Computed values

According to r2SCAN, Sc3MgIn2 in C2/m has a largest magnetic moment from the spin density integrated over an atomic sphere of 0.27 μB. At the r2SCAN level, YRhPtSi2 in I-4m2 shows a density of electronic states at ε_F of 0.48 per eV per atom. At the r2SCAN level, Ba3ScTe2O9 in P-3m1 shows a formation energy of -2.42 eV atom⁻¹. According to r2SCAN, Nb4VGa3 in I4/mcm has a mean atoms-in-molecules (AIM) basin volume for Nb of 16.4 Å³, a mean atoms-in-molecules (AIM) basin volume for V of 12.4 Å³ and a mean atoms-in-molecules (AIM) basin volume for Ga of 17.3 Å³. At the HSE06 level, EuGeF6 in Fm-3m shows a calculated band-gap energy of 2.44 eV. According to r2SCAN, ScVPt2Sn2 in Pmn21 has a shear modulus of elasticity of 53.8 GPa, a Young's modulus (Y) of 141 GPa, a Poisson's ratio of 0.31, a ρ of 9.88 g/cm3, a bulk modulus of elasticity of 123 GPa and a universal anisotropy of 0.08. At the r2SCAN+rVV10 level, Sr2LaIr in Amm2 shows an imaginary part of the dielectric constant due to interband transitions at 0.5 eV of 67, an imaginary part of the dielectric constant due to interband transitions at 0.75 eV of 45, an imaginary part of the dielectric constant due to interband transitions at 1 eV of 25, an imaginary part of the dielectric constant due to interband transitions at 1.25 eV of 19, an imaginary part of the dielectric constant due to interband transitions at 1.5 eV of 16 and an imaginary part of the dielectric constant due to interband transitions at 2 eV of 15. At the r2SCAN level, Ag2Te (disilver telluride) in Pmmn shows a PDOS(E_F) of silver 4d orbitals per eV per atom of Ag of 0.002, a PDOS(E_F) of tellurium 5s orbitals per eV per atom of Te of 0.00 and a PDOS(E_F) of tellurium 5p orbitals per eV per atom of Te of 0.015. According to r2SCAN, BaCu5In in I-4m2 has an EFG tensor eigenvalue V_zz for Ba of -6.94 ×10²¹ V/m², a barium electric field gradient (EFG) asymmetry parameter of 0.00, an abs(C_Q) for Ba of 39.6 MHz, a highest Ba NQR frequency of 19.8 MHz, an EFG tensor eigenvalue V_zz for In of -0.65 ×10²¹ V/m² and an indium electric field gradient (EFG) asymmetry parameter of 0.00. At the r2SCAN+rVV10 level, BaSr2SiO in P4/mmm shows an imaginary part of the dielectric constant due to interband transitions at 3 eV of 10 and an imaginary part of the dielectric constant due to interband transitions at 5 eV of 4.5. According to r2SCAN+rVV10 shifted to the HSE06 gap, Rb2CuAuS2 in C2/m has a refractive index in the long-wavelength limit of 2.13, an electronic dielectric constant of 4.54, a refractive index at 589 nm of 2.43, a birefringence Δn at long wavelengths of 0.638, an optical birefringence at 589 nm of 1.213 and an optical absorption edge at 1 μm⁻¹ (direct transitions only) of 2.34 eV. According to r2SCAN, Sr2ZnIn3 in Cm has an imaginary part of the dielectric constant due to interband transitions at 3 eV of 14 and an imaginary part of the dielectric constant due to interband transitions at 5 eV of 3.7. At the r2SCAN level, CaLaPd4Al2 in P-6m2 shows an imaginary part of the dielectric constant due to interband transitions at 0.5 eV of 96, an imaginary part of the dielectric constant due to interband transitions at 0.75 eV of 48, an imaginary part of the dielectric constant due to interband transitions at 1 eV of 22, an imaginary part of the dielectric constant due to interband transitions at 1.25 eV of 12, an imaginary part of the dielectric constant due to interband transitions at 1.5 eV of 9.0 and an imaginary part of the dielectric constant due to interband transitions at 2 eV of 7.6. According to r2SCAN+U+rVV10, KVCl4 in I-4 has an in-plane (ab) hole effective mass of 8.6 m0 and a hole eff. mass (c direction) of 5.2 m0. According to r2SCAN, ScCoPdIn in F-43m has a formation energy of -0.57 eV atom⁻¹. According to r2SCAN, V4AlC2As in P-6m2 has an EFG tensor eigenvalue V_zz for Al of -3.75 ×10²¹ V/m², an aluminum electric field gradient (EFG) asymmetry parameter of 0.00, an abs(C_Q) for Al of 13.3 MHz, a highest Al NQR frequency of 3.98 MHz, an EFG tensor eigenvalue V_zz for C of 0.16 ×10²¹ V/m² and a carbon electric field gradient (EFG) asymmetry parameter of 0.00. According to r2SCAN, Ni2RuRh5 in I4/mmm has a net magnetic moment μ of 0.75 Bohr magnetons per atom. According to r2SCAN+rVV10, C24H18Cu2I2N4O3 in C2 has an average partial charge on nitrogen by Bader partitioning of -1.32 e, an average partial charge on hydrogen by Bader partitioning of 0.12 e, an average partial charge on copper by Bader partitioning of 0.46 e, an average partial charge on carbon by Bader partitioning of 0.28 e, an average partial charge on oxygen by Bader partitioning of -1.21 e and an average partial charge on iodine by Bader partitioning of -0.46 e. At the r2SCAN level, Ir2Zn3Sn2 in P63/mmc shows an imaginary part of the dielectric constant due to interband transitions at 3 eV of 12 and an imaginary part of the dielectric constant due to interband transitions at 5 eV of 8.2. According to r2SCAN, Sr2Cu2SbP in P-6m2 has an abs(C_Q) for Sb of 30.4 MHz, a highest Sb NQR frequency of 9.11 MHz, an EFG tensor eigenvalue V_zz for P of -4.06 ×10²¹ V/m² and a phosphorus electric field gradient (EFG) asymmetry parameter of 0.00. At the r2SCAN+U level, Ni2Co(PO4)2 in P21 shows an elastic constant C44 of 69.6 GPa, an elastic constant C55 of 55.2 GPa, an elastic constant C66 of 52.8 GPa, an elastic constant C15 of -25.6 GPa, an elastic constant C25 of -16.8 GPa and an elastic constant C35 of -18.7 GPa. At the r2SCAN level, TiTa2Nb2B6 in Cmmm shows an EFG tensor eigenvalue V_zz for Ti of -2.10 ×10²¹ V/m², a titanium electric field gradient (EFG) asymmetry parameter of 0.80, an abs(C_Q) for Ti of 12.5 MHz, a highest Ti NQR frequency of 2.50 MHz, an EFG tensor eigenvalue V_zz for Ta of 5.77 ×10²¹ V/m² and a tantalum electric field gradient (EFG) asymmetry parameter of 0.89. According to r2SCAN+rVV10, the 119Sn Mössbauer spectrum of AgSn4Te5 in I4/mmm has a site-averaged isomer shift δ_IS (CaSnO3 or SnO2 reference) of 3.27 mm/s. At the r2SCAN level, TbBi2O4Br in P4/mmm shows an average partial charge on terbium by Bader partitioning of 2.25 e, an average partial charge on bismuth by Bader partitioning of 1.87 e, an average partial charge on oxygen by Bader partitioning of -1.31 e and an average partial charge on bromine by Bader partitioning of -0.72 e.